With r2SCAN+rVV10, we obtain for an adsorbed F atom on GaN(10-10) with every outermost Ga capped by one OH and every outermost N by one H (coverage of 1.01 nm⁻²) (remark: a bond of the surface opens) a shortest adsorbate–surface F–Ga distance of 1.83 Å.